First-principles data

Formula; Functional; Remark; Segregation energy from the same defect in bulk RuAl (negative if bound) [eV]
diffusion of the Al vacancy along the Σ9 (221)[1-10] symmetric tilt grain boundary in CsCl-type RuAl; PBEsol; "not checked against measurements; not relaxed in its magnetic state"; -1.22